rev-vdW-DF2 predicts that CF3C(O)CC(O)CF(O)O(ads) on Cu(111) has a shortest bond from adsorbate C to surface Cu of 2.02 Å, a shortest bond from adsorbate O to surface Cu of 2.00 Å, a longest O-C bond length within the adsorbate of 1.40 Å, a longest C-C bond length within the adsorbate of 1.57 Å and a longest C-F bond length within the adsorbate of 1.37 Å.